DFT results

We ran ωB97M(2)//PBE0-D3(BJ) on the gas-phase reaction NbF5(NMe3) → NbF5 + NMe3 (remark: not checked against measurements) and found that its bond-breaking enthalpy at 298 K is 132.4 kJ mol⁻¹.
We ran ωB97M(2)//PBE0-D3(BJ) on the gas-phase reaction Ti(NHMe)(NMe2)3 → Ti(NMe2)3 + NHMe (remark: not checked against measurements) and found that its bond-breaking enthalpy at 298 K is 359.1 kJ mol⁻¹.
When the gas-phase reaction SeH(OtBu) → SeH + OtBu is calculated with ωB97M-V//PBE0-D3(BJ) (remark: not checked against measurements), the bond-breaking enthalpy at 298 K is 212.5 kJ mol⁻¹, the Gibbs free energy of reaction at 298 K and 1 bar is 168 kJ mol⁻¹, the Gibbs free energy of reaction at 500 K and 1 bar is 137 kJ mol⁻¹ and the Gibbs free energy of reaction at 700 K and 1 bar is 106 kJ mol⁻¹.
We ran ωB97M(2)//PBE0-D3(BJ) on the gas-phase reaction SnMe3I → SnMe3 + I and found that its bond-breaking enthalpy at 298 K is 300.2 kJ mol⁻¹.
We ran PBE0-D3(BJ) on the gas-phase reaction Rh(dmap)3 → Rh(dmap)2 + dmap (dmap: 1-dimethylamino-2-propoxo) (remark: not checked against measurements) and found that its bond-breaking enthalpy at 298 K is 173.5 kJ mol⁻¹ and its reaction entropy change at 298 K, 1 bar is 265 J/(mol K).
We ran ωB97M-V//PBE0-D3(BJ) on the gas-phase reaction TiH2 → TiH + H (remark: not checked against measurements) and found that its bond-breaking enthalpy at 298 K is 269.5 kJ mol⁻¹, its Gibbs free energy of reaction at 298 K and 1 bar is 240 kJ mol⁻¹, its Gibbs free energy of reaction at 500 K and 1 bar is 219 kJ mol⁻¹ and its Gibbs free energy of reaction at 700 K and 1 bar is 198 kJ mol⁻¹.
We ran CCSD(T)//PBE0-D3(BJ) on the gas-phase reaction InH2I → InH2 + I (remark: not checked against measurements) and found that its bond-breaking enthalpy at 298 K is 298.1 kJ mol⁻¹.
We ran PBE0-D3(BJ) on the gas-phase reaction InF3(OMe2) → InF3 + Me2O (remark: this method missed its lab check) and found that its bond-breaking enthalpy at 298 K is 106.4 kJ mol⁻¹ and its reaction entropy change at 298 K, 1 bar is 136 J/(mol K).
When the gas-phase reaction InMe2(OMe) → InMe(OMe) + Me is calculated with ωB97M(2)//PBE0-D3(BJ) (remark: not checked against measurements), the bond-breaking enthalpy at 298 K is 264.4 kJ mol⁻¹.
When the gas-phase reaction ZrCl3(OPh) → ZrCl3 + OPh is calculated with PBE0-D3(BJ) (remark: not checked against measurements), the bond-breaking enthalpy at 298 K is 401.1 kJ mol⁻¹ and the reaction entropy change at 298 K, 1 bar is 160 J/(mol K).
When the gas-phase reaction BiH2(tBu) → BiH2 + tBu is calculated with CCSD(T)//PBE0-D3(BJ) (remark: not checked against measurements), the bond-breaking enthalpy at 298 K is 182.7 kJ mol⁻¹.
When the gas-phase reaction PCl2(NMe2) → PCl2 + NMe2 is calculated with ωB97M-V//PBE0-D3(BJ) (remark: not checked against measurements), the bond-breaking enthalpy at 298 K is 306.2 kJ mol⁻¹, the Gibbs free energy of reaction at 298 K and 1 bar is 252 kJ mol⁻¹, the Gibbs free energy of reaction at 500 K and 1 bar is 215 kJ mol⁻¹ and the Gibbs free energy of reaction at 700 K and 1 bar is 178 kJ mol⁻¹.
When the gas-phase reaction SiF4(NHMe2) → SiF4 + HNMe2 is calculated with CCSD(T)//PBE0-D3(BJ) (remark: not checked against measurements), the bond-breaking enthalpy at 298 K is 50.2 kJ mol⁻¹.
We ran PBE0-D3(BJ) on the gas-phase reaction ZnMe(Me-amd) → Zn(Me-amd) + Me (Me-amd: N,N'-dimethylacetamidinato) (remark: the same calculation in ωB97M-V missed its lab check) and found that its bond-breaking enthalpy at 298 K is 298.8 kJ mol⁻¹ and its reaction entropy change at 298 K, 1 bar is 143 J/(mol K).
We ran CCSD(T)//PBE0-D3(BJ) on the gas-phase reaction PdCp2 → PdCp + Cp (remark: not checked against measurements; a ground state's spin is unsure; a structure keeps a stray imaginary mode) and found that its bond-breaking enthalpy at 298 K is 265.0 kJ mol⁻¹.
We ran ωB97M(2)//PBE0-D3(BJ) on the gas-phase reaction Ti(iPr)(OMe)3 → Ti(OMe)3 + iPr and found that its bond-breaking enthalpy at 298 K is 213.9 kJ mol⁻¹.
We ran ωB97M-V//PBE0-D3(BJ) on the gas-phase reaction ReCp(CO)2(PEt3) → ReCp(CO)(PEt3) + CO (remark: not checked against measurements) and found that its bond-breaking enthalpy at 298 K is 279.5 kJ mol⁻¹, its Gibbs free energy of reaction at 298 K and 1 bar is 233 kJ mol⁻¹, its Gibbs free energy of reaction at 500 K and 1 bar is 200 kJ mol⁻¹ and its Gibbs free energy of reaction at 700 K and 1 bar is 166 kJ mol⁻¹.
When the gas-phase reaction Zr(CH2SiMe3)Cl3 → ZrCl3 + CH2SiMe3 is calculated with r2SCAN-D4//PBE0-D3(BJ) (remark: not checked against measurements), the bond-breaking enthalpy at 298 K is 293.6 kJ mol⁻¹.
We ran PBE0-D3(BJ) on the gas-phase reaction Sc(EtCp)3 → Sc(EtCp)2 + EtCp (remark: not checked against measurements) and found that its bond-breaking enthalpy at 298 K is 282.6 kJ mol⁻¹ and its reaction entropy change at 298 K, 1 bar is 216 J/(mol K).
When the gas-phase reaction YCl3(OMe2) → YCl3 + Me2O is calculated with ωB97M(2)//PBE0-D3(BJ) (remark: not checked against measurements), the bond-breaking enthalpy at 298 K is 140.0 kJ mol⁻¹.
When the gas-phase reaction Co(acac)(cod) → Co(cod) + acac (acac: acetylacetonato, cod: 1,5-cyclooctadiene) is calculated with ωB97M-V//PBE0-D3(BJ) (remark: not checked against measurements; a ground state's spin is unsure; spin-contaminated), the bond-breaking enthalpy at 298 K is 425.8 kJ mol⁻¹, the Gibbs free energy of reaction at 298 K and 1 bar is 370 kJ mol⁻¹, the Gibbs free energy of reaction at 500 K and 1 bar is 330 kJ mol⁻¹ and the Gibbs free energy of reaction at 700 K and 1 bar is 289 kJ mol⁻¹.
When the gas-phase reaction Zn(acac)2(NHMe2) → Zn(acac)2 + HNMe2 (acac: acetylacetonato) is calculated with PBE0-D3(BJ) (remark: not checked against measurements), the bond-breaking enthalpy at 298 K is 48.4 kJ mol⁻¹ and the reaction entropy change at 298 K, 1 bar is 147 J/(mol K).
We ran r2SCAN-D4//PBE0-D3(BJ) on the gas-phase reaction TaCpCl4 → TaCpCl3 + Cl and found that its bond-breaking enthalpy at 298 K is 330.2 kJ mol⁻¹.
We ran ωB97M(2)//PBE0-D3(BJ) on the gas-phase reaction ReCp(CO)2(thf) → ReCp(CO)(thf) + CO (thf: tetrahydrofuran) (remark: not checked against measurements) and found that its bond-breaking enthalpy at 298 K is 249.9 kJ mol⁻¹.
We ran CCSD(T)//PBE0-D3(BJ) on the gas-phase reaction MgCl(NHtBu) → MgCl + NHtBu (remark: not checked against measurements) and found that its bond-breaking enthalpy at 298 K is 327.4 kJ mol⁻¹.
We ran ωB97M-V//PBE0-D3(BJ) on the gas-phase reaction RuCp(SiH3)(CO)2 → RuCp(SiH3)(CO) + CO (remark: this method missed its lab check) and found that its bond-breaking enthalpy at 298 K is 175.4 kJ mol⁻¹, its Gibbs free energy of reaction at 298 K and 1 bar is 128 kJ mol⁻¹, its Gibbs free energy of reaction at 500 K and 1 bar is 95 kJ mol⁻¹ and its Gibbs free energy of reaction at 700 K and 1 bar is 62 kJ mol⁻¹.
We ran r2SCAN-D4//PBE0-D3(BJ) on the gas-phase reaction BMe2(SiCl3) → BMe2 + SiCl3 (remark: not checked against measurements) and found that its bond-breaking enthalpy at 298 K is 340.9 kJ mol⁻¹.
When the gas-phase reaction SiMe3(SiH3) → SiMe3 + SiH3 is calculated with PBE0-D3(BJ), the bond-breaking enthalpy at 298 K is 317.0 kJ mol⁻¹ and the reaction entropy change at 298 K, 1 bar is 163 J/(mol K).
We ran PBE0-D3(BJ) on the gas-phase reaction In(CF3)Cl2 → In(CF3)Cl + Cl (remark: not checked against measurements) and found that its bond-breaking enthalpy at 298 K is 359.2 kJ mol⁻¹ and its reaction entropy change at 298 K, 1 bar is 129 J/(mol K).
When the gas-phase reaction SnCl3I → SnCl2I + Cl is calculated with CCSD(T)//PBE0-D3(BJ), the bond-breaking enthalpy at 298 K is 338.8 kJ mol⁻¹.
When the gas-phase reaction TeH(NCO) → TeH + NCO is calculated with PBE0-D3(BJ) (remark: not checked against measurements; spin-orbit coupling is treated only roughly), the bond-breaking enthalpy at 298 K is 238.5 kJ mol⁻¹ and the reaction entropy change at 298 K, 1 bar is 130 J/(mol K).
When the gas-phase reaction Fe(CO)3 → Fe(CO)2 + CO is calculated with ωB97M(2)//PBE0-D3(BJ) (remark: this method missed its lab check), the bond-breaking enthalpy at 298 K is 187.5 kJ mol⁻¹.